When a neutral Al antisite on the Ge site (Al_{Ge}) in SrAlGe [P-6m2] (24-atom supercell, referenced to the pure elements) is calculated with r2SCAN, the ΔEf is 0.74 eV. When a neutral W vacancy (V_{W}) (next to 6 Se) in ordered WS0.5Se1.5 [P3m1] (24-atom supercell, referenced to the pure elements) is calculated with PBEsol (remark: doubtful: it includes the strain energy of another functional's geometry), the ΔEf is 4.76 eV. When a neutral Si vacancy (V_{Si}) in ordered Sn0.5Si0.125Ge0.375 [P3m1] (32-atom supercell, referenced to the pure elements) is calculated with RPBE (remark: doubtful: it includes the strain energy of another functional's geometry), the ΔEf is -0.88 eV. We ran MACE-MPA-0 (machine-learned potential) on a neutral O vacancy (3-fold site) in KLiTa2O6 [R3] (30-atom cell, from the pure elements) and found that its ΔEf is 5.50 eV.